First-principles data

We ran r²SCAN on Au₂AgSb (No. 123) and found that its D(E) averaged from about 0.2 eV below to about 0.2 eV above EF is 0.305 states/eV per atom, its Fermi-surface average of vF is 10.65 10⁵ m/s, its elastic constant C11 is 127.1 GPa, its elastic constant C12 is 85.87 GPa, its elastic constant C13 is 101.8 GPa and its elastic constant C33 is 133.8 GPa. When ZrIrSi (P-62m) is calculated with r²SCAN, the D(E) averaged from about 0.2 eV below to about 0.2 eV above EF is 0.322 states/eV per atom. When IrCu6 (C2/m) is calculated with GGA-PBEsol, the D(E) averaged from about 0.2 eV below to about 0.2 eV above EF is 0.540 states/eV per atom. We ran HISS on Fe₂Ir₄Pt₃ (No. 12) (lattice fixed to that of Fe₂Ir₄Ni₃) and found that its D(E) averaged from about 0.2 eV below to about 0.2 eV above EF is 0.446 states/eV per atom, its spin polarization ratio near the Fermi energy is -1.90 % and its highest spin magnetic moment among all atomic sites is 3.453 μB. When ZrNi2Zn3 (P6/mmm) is calculated with r²SCAN (remark: doubtful: the average over energy may be far from the value at the Fermi level itself, and can even change the other way), the D(E) averaged from about 0.2 eV below to about 0.2 eV above EF is 0.653 states/eV per atom. When MnPd₈ (No. 139) ((110) in-plane biaxial strain of -1.5%) is calculated with GGA-PBEsol, the D(E) averaged from about 0.2 eV below to about 0.2 eV above EF is 1.387 states/eV per atom, the spin polarization ratio near the Fermi energy is 14.17 %, the highest spin magnetic moment among all atomic sites is 3.844 μB, the energy relative to the unstrained structure is 3.543 meV per atom and the average in-plane stress (σxx + σyy)/2 (tensile > 0) is -2.765 GPa. We ran r2SCAN+rVV10 on Hf₃Fe₄In (No. 166) and found that its D(E) averaged from about 0.2 eV below to about 0.2 eV above EF is 0.843 states/eV per atom. We ran GGA-PBEsol on CsDyS₂ (No. 166) (lattice fixed to that of CsLuS₂) and found that its D(E) averaged from about 0.2 eV below to about 0.2 eV above EF is 1.480 states/eV per atom, its Fermi-surface average of vF is 0.450 10⁵ m/s, its spin polarization ratio near the Fermi energy is -100 % and its highest spin magnetic moment among all atomic sites is 4.824 μB.